Calculated properties

With optB88-vdW on rev-vdW-DF2 geometries, we obtain for an ordered monolayer of the thiol C7H8S (R-SH → RS* + ½ H2, R = benzyl) on clean gold (111) surface (areal density 3.92 nm⁻², 2-molecule supercell) (remark: not checked against measurements; noisy by about 0.05 eV; without the herringbone reconstruction) a work function of the uncoated surface of 5.51 eV. Calculations on the aqueous-phase attack of the HF2⁻ ion that cleaves the Si–N bond of Si(NH2)2F-NHSiH3 (a cluster representing silicon nitride) (1 M etchant, 3 more waters treated explicitly, associative channel) with DLPNO-CCSD(T)/CBS//B3LYP-D4 plus ωB97M-V/SMD solvation (remark: this method missed its lab check; probably overstates the barrier, as another protonated group would leave first; another path, with a much lower barrier, may be taken instead; ωB97M-V's Si-N barriers are far below those from measured etch rates) yield a Gibbs energy barrier at 25 °C (largest rise from the reactants or any minimum reached first) of 58.2 kJ/mol and a log10 of the Eyring rate per bond in s⁻¹ (25 °C, 1 mol/L of etchant) of 2.6. Calculations on a Zn atom (with a share of the trapped electrons; neighbours O at 1.95, 1.97 and 2.01 Å; nearest metal Ga at 2.56 Å; 1.66 Å from the defect) at an O vacancy (charge 0; the missing O was bonded to 1 In, 1 Ga and 2 Zn; nearest metals Zn at 1.7 Å, Zn at 1.7 Å, Ga at 1.7 Å, In at 2.4 Å and In at 3.4 Å) in amorphous InGaZnO4 (cooled at 270 K/ps) with HSE06 ΔSCF on r2SCAN geometries (remark: not checked against measurements; a learned potential made the glass; includes a lasting rearrangement of the glass) yield a core-level Zn 2p binding-energy shift (relative to its element's mean in the defect-free film) of -0.47 eV. Calculations on a Ge dangling bond (backed by three O) with P in place of the Ge near the interface of nitrided GeO2 on Ge(001) (5.1 Å into the amorphous GeO2 from interface 1) with HISS (remark: one site in one model; not checked against measurements) yield a passivation reaction energy (negative if exothermic) exchanging atoms with black P and Ge (Fermi level at mid-gap of Ge) of -1.86 eV. With DFT (r2SCAN), we obtain for an O atom (bonded to 3 Ga; 3.79 Å from the defect) at an O vacancy holding one H (charge +1; as H on metal; the missing O was bonded to 3 Ga; nearest metals Ga at 1.8 Å, Ga at 2.0 Å, Ga at 2.0 Å, Zn at 3.2 Å and Ga at 3.4 Å) in amorphous gallium-zinc oxide (5:1 Ga:Zn) (remark: not checked against measurements; a learned potential made the glass; includes a lasting rearrangement of the glass; without the cell's charged background, about 0.2 eV higher per unit of positive charge; with the core hole its sign may differ) an initial-state O 1s binding-energy shift (relative to its element's mean in the defect-free film) of 0.31 eV and an initial-state O 1s binding-energy shift (relative to the same atom without the defect) of 0.45 eV. With rev-vdW-DF2//r2SCAN+rVV10, we obtain for the reaction MoO2Cl2 → MoO2Cl* + Cl* at a full inhibitor layer of acetic acid (bound by AcOH → C2H3O2* + ½ H2; 7.6 per nm²) on bare Ru(0001) (1.57 nm² cell) (remark: not checked against measurements; the adsorbed precursor is ionized, so this holds only at about one per cell; the inhibitors move aside, over an unknown barrier) an activation barrier (from the adsorbed state) of 1.65 eV. Calculations on Mg on In's site in bixbyite In2O3 (space group Ia-3) (on the 24d site with 6 O neighbours at a mean 2.19 Å, in the growth that favours it most, with chemical potentials relative to the elements of -4.85 eV for Mg and -2.98 eV for In) with r2SCAN with HSE06 band edges (remark: not checked against measurements) yield a formation energy with Fermi level at valence band top (charge -1) of 3.07 eV and a formation energy with Fermi level in mid gap of 1.76 eV. Calculations on Li-substituted wurtzite Zn0.67Mg0.33O, 8.33% on cation sites, with 4.17% of O sites vacant to compensate (stress-free, Zn28Mg16Li4O46 SQS supercell, one configuration, monodomain) with DFT (LDA) (remark: the same calculation in r2SCAN+rVV10 missed its lab check) yield a piezoelectric constant d33 of 17.2 pm/V, a piezoelectric constant d31 of -7.7 pm/V, a piezoelectric constant d15 of -12.0 pm/V and a piezoelectric constant d33,f of a clamped film (along c) of 8.54 pm/V. Calculations on Si2H6 adsorbed on the Mo(110) surface precovered with 6.2 × 10^14 I atoms/cm² (1.12 nm² surface supercell) with optB88-vdW//rev-vdW-DF2 (remark: the same calculation in rev-vdW-DF2 missed its lab check on clean surfaces; it may split as it lands) yield an adsorption energy (negative if bound) of -0.41 eV. With scalar-relativistic r2SCAN, we obtain for an isolated system of one neutral sodium atom and one neutral krypton atom (lowest-energy state found, μ > 0 for Kr(δ+) polarity) a dipole moment (3 Å apart) of 1.91 D, a dipole moment (3.25 Å apart) of 1.45 D and a dipole moment (3.5 Å apart) of 1.03 D. With B2GP-PLYP-D3(BJ)//ωB97X-D3(BJ), we obtain for the gas-phase dissociative ionization e⁻ + Hf(NMe2)(OH)3 → Hf(OH)3 + NMe2⁺ + 2 e⁻ (remark: not checked against measurements; a ground state's spin is unsure; the ion is taken intact, though it has a lower isomer) a thermochemical threshold energy at 0 K of 12.84 eV. With transition-state theory with Eckart tunneling on PW6B95-D3(BJ)//ωB97X-D3(BJ), we obtain for the gas-phase protolysis MoH2Cp2 + N2H4 → MoH(NH2NH)Cp2 + H2 (remark: the same calculation in ωB97M-V missed its lab check on rates; one step's saddle wasn't found in DFT) a log10 of the rate constant in cm³ molecule⁻¹ s⁻¹ (100 °C, high-pressure limit) of -50.8, a log10 of the rate constant in cm³ molecule⁻¹ s⁻¹ (200 °C, high-pressure limit) of -43.1, a log10 of the rate constant in cm³ molecule⁻¹ s⁻¹ (300 °C, high-pressure limit) of -38.0 and a log10 of the rate constant in cm³ molecule⁻¹ s⁻¹ (400 °C, high-pressure limit) of -34.5. Calculations on the homogeneous gas reaction in which IrCl(CO)3 oxidatively adds SiH4 to afford IrH(SiH3)Cl(CO)3 with ωB97M-V//ωB97X-D3(BJ) yield a Eckart tunneling factor at the highest transition state (100 °C) of 1, a Eckart tunneling factor at the highest transition state (200 °C) of 1, a Eckart tunneling factor at the highest transition state (300 °C) of 1 and a Eckart tunneling factor at the highest transition state (400 °C) of 1. Calculations on the Al_{Hf}-H_{i} associate in monoclinic hafnium dioxide (space group P21/c) (charge -2, C1 symmetry, atom: the defect's H, with 3 Hf and 6 O as neighbours) with DFT (r2SCAN) yield a single-atom (Einstein) wavenumber (stiffest axis, with all other atoms held) of 1391 cm-1, a single-atom (Einstein) wavenumber (middle axis, with all other atoms held) of 1290 cm-1 and a single-atom (Einstein) wavenumber (softest axis, with all other atoms held) of 918 cm-1. Calculations on a Si dangling bond (backed by two Si and one Ge, a model of the Pb1 centre) near the interface of SiO2 on Si0.5Ge0.5(001) strained to Si (1.0 Å into the Si0.5Ge0.5 from interface 1, total charge 0, reaction: Si• + H2 → Si-H + H) with RPBE (remark: one path at one site in one model; the same calculation in HSE06 missed its lab check) yield an energy of the initial state relative to the neutral dangling bond alone and H2 in the gas of 0.43 eV, an energy of the transition state relative to the neutral dangling bond alone and H2 in the gas of 1.75 eV, an energy of the final state relative to the neutral dangling bond alone and H2 in the gas of 1.57 eV and a reaction energy from separated reactants to separated products of 1.46 eV. With ωB97M-V/SMD//B3LYP-D4, we obtain for aqueous Si–N bond cleavage in Si(NH2)F2-NHSiH3 (Si3N4 cluster model) by H2O with the assistance of H3PO4 (1 M etchant, 3 more waters treated explicitly, associative channel) (remark: this method missed its lab check) an electronic energy of the sixth intermediate relative to the separated reactants (adduct) of -134.3 kJ/mol, an electronic energy of the seventh transition state relative to the separated reactants (H transfer) of -131.2 kJ/mol, an electronic energy of the seventh intermediate relative to the separated reactants (adduct) of -138.7 kJ/mol, an electronic energy of the eighth transition state relative to the separated reactants (Si-N breaks) of -87.2 kJ/mol and an electronic energy of the product complex relative to the separated reactants of -143.2 kJ/mol. Calculations on an adlayer of SiF on Si-terminated tetragonal WSi2(112) (1.24 nm² cell) with optB88-vdW//rev-vdW-DF2 (remark: not checked against measurements) yield a mean formation energy per adsorbate (0.8 per nm², against HF(g), SiH4(g) and H2(g)) of -1.26 eV, a mean formation energy per adsorbate (9.6 per nm², against HF(g), SiH4(g) and H2(g)) of -1.34 eV and a mean formation energy per adsorbate (10.5 per nm², against HF(g), SiH4(g) and H2(g)) of -1.25 eV. With B3LYP-D4/C-PCM with no outer waters, we obtain for [Fe(CN)(H2O)5]⁺ in aqueous solution (octahedral, quintet, ligand bound by 1 C; ligand, in any protonation state: cyanide) a highest harmonic wavenumber of 3834 cm-1. With ωB97M-V without VV10//ωB97X-D3(BJ), we obtain for gaseous ZnH (name: zinc monohydride) a dipole moment of 0.55 D. Calculations on a C atom (bonded to 3 H and N, and to Ru of the surface; one of 2 alike) of intact adsorbed Sn(NMe2)4 on bare RuAl(110) (coverage 1.00 per nm²) with r2SCAN on r2SCAN+rVV10 geometries (remark: partly dissociated, with a bond stretched by over 18%; at best metastable, as a reacted form is lower) yield a Bader charge of C (ground state) of 0.29 e, a Bader charge of C (with the core hole, counting its charge) of -0.78 e and an adsorbate's gain of Bader electrons with the core hole (which overstates the charge transfer) of 0.67. With DFT (r2SCAN), we obtain for interstitial hydrogen in amorphous gallium zinc oxide (Ga:Zn = 1:1) (162-atom cell, configuration 8, Fermi energy at the conduction band edge, ½H2 reference) (remark: a learned potential made the glass; the activation energy is too high, to judge by measurements) a lowest formation energy plus long-range migration barrier (charge +1) of 0.48 eV. Calculations on the band of the O-H stretch of OH bonded to two Al (the higher in wavenumber of 2 such; 2 modes per cell) at the reacting site before the step O-H* + SiH2Cl2 → O-SiH2Cl* + HCl on α-Al2O3(0001) (hydroxylated, bridging OH: 15.3 nm⁻²) (1.4 nm² supercell) with DFT-PBEsol yield a mean length of the stretching bonds of 0.968 Å. With LAK on r2SCAN geometries, we obtain for an In atom (neighbours O at 2.00, 2.08, 2.23, 2.24 and 2.25 Å; nearest metal Zn at 3.13 Å; 2.74 Å from the defect) at interstitial H (charge 0; as H on metal; nearest metals Zn at 1.7 Å, Zn at 1.9 Å, In at 2.7 Å, Ga at 3.1 Å and In at 3.3 Å) in a-InGaZnO (In:Ga:Zn = 3:1:2) (remark: a learned potential made the glass; the structure isn't a minimum in HSE06; this form is never the stable one in HSE06) a net s spin on the atom (in its PAW sphere) of -0.002 electrons, a net p spin on the atom (in its PAW sphere) of -0.003 electrons and a net d spin on the atom (in its PAW sphere) of 0.000 electrons. Calculations on a MeCp adlayer on the Rh(111) surface (1.57 nm² surface supercell) with optB88-vdW//rev-vdW-DF2 (remark: not checked against measurements) yield a mean formation energy per adsorbate (0.6 per nm², against CH4(g) and H2(g)) of 4.05 eV, a mean formation energy per adsorbate (1.3 per nm², against CH4(g) and H2(g)) of 4.12 eV, a mean formation energy per adsorbate (1.9 per nm², against CH4(g) and H2(g)) of 4.17 eV, a mean formation energy per adsorbate (2.5 per nm², against CH4(g) and H2(g)) of 4.23 eV and a mean formation energy per adsorbate (3.2 per nm², against CH4(g) and H2(g)) of 4.86 eV.